{"formula": "hexagonal potassium bismuthide", "sg": "P6_3/mmc", "xc": "PET-OMAD-S+D3(BJ) (machine-learned potential)", "remark": "without LO-TO splitting", "highest-frequency Γ mode without LO–TO splitting [cm-1]": 138}
{"formula": "monoclinic C18H8N4O2", "sg": "P2_1/c", "case": "external pressure of 1 GPa", "xc": "HSE06+D3(BJ)", "remark": "without LO-TO splitting", "highest-frequency Γ mode without LO–TO splitting [cm-1]": 3252}
{"formula": "NiMn2TiO6", "sg": "R3", "xc": "PET-OMat-S (machine-learned potential)", "remark": "without LO-TO splitting", "highest-frequency Γ mode without LO–TO splitting [cm-1]": 646}
{"formula": "tetragonal Cd4Sb2Te", "sg": "I4/mmm", "xc": "PET-OMAD-S (machine-learned potential)", "remark": "without LO-TO splitting", "highest-frequency Γ mode without LO–TO splitting [cm-1]": 197}
{"formula": "tetragonal V5RuSi2", "sg": "P-4m2", "xc": "PET-OMat-S (machine-learned potential)", "remark": "without LO-TO splitting", "highest-frequency Γ mode without LO–TO splitting [cm-1]": 372}
{"formula": "trigonal BaIrGeO6", "sg": "P312", "xc": "MACE-MPA-0 (machine-learned potential)", "remark": "without LO-TO splitting", "highest-frequency Γ mode without LO–TO splitting [cm-1]": 645}
{"formula": "tetragonal BeHg4Se5", "sg": "I-4", "xc": "PET-OMat-S (machine-learned potential)", "remark": "without LO-TO splitting", "highest-frequency Γ mode without LO–TO splitting [cm-1]": 421}
{"formula": "orthorhombic BaNiGe2", "sg": "Cmcm", "xc": "HSE06 hybrid DFT", "remark": "without LO-TO splitting", "highest-frequency Γ mode without LO–TO splitting [cm-1]": 225}